Computed values

crystal; space group; method; remark; result
Y₂NiSiO₆; P2₁; HSE06 hybrid DFT; -; "largest atomic moment 1.67 μB; magnetisation 0.00 T; lead of parallel spins over the best other order -8 meV per magnetic atom"
TiTa₂O₆; P4₂/mnm; r²SCAN+U+rVV10; -; "largest atomic moment 1.12 μB; magnetisation 0.00 T; lead of parallel spins over the best other order -15 meV per magnetic atom"
ZrV2O5; P21/c; r²SCAN+U; -; "largest atomic moment 1.47 μB; magnetisation 0.00 T; lead of parallel spins over the best other order -6 meV per magnetic atom"
CrZrSe₃F; P3̄m1; r²SCAN+rVV10; -; "largest atomic moment 3.02 μB; magnetisation 0.00 T; lead of parallel spins over the best other order -3 meV per magnetic atom"
TiMnFeGa; F4̄3m; optB88-vdW; -; "largest atomic moment 1.64 μB; magnetisation 0.45 T; size of the spin polarisation at Fermi level 94 %; lead of parallel spins over the best other order 35 meV per magnetic atom"
BaCr₂Te₄; R3̄m; r2SCAN meta-GGA; the magnetic order is undecided; "largest atomic moment 3.32 μB; magnetisation 0.33 T; size of the spin polarisation at Fermi level 97 %; lead of parallel spins over the best other order 1 meV per magnetic atom"
CsFeMoO₅; Cmcm; r2SCAN meta-GGA; -; "largest atomic moment 3.42 μB; magnetisation 0.00 T; lead of parallel spins over the best other order -443 meV per magnetic atom"
Pt₂SnVSe₆; Pnnm; r²SCAN+rVV10; the magnetic order is undecided; "largest atomic moment 2.08 μB; magnetisation 0.04 T; size of the spin polarisation at Fermi level 28 %; lead of parallel spins over the best other order -27 meV per magnetic atom"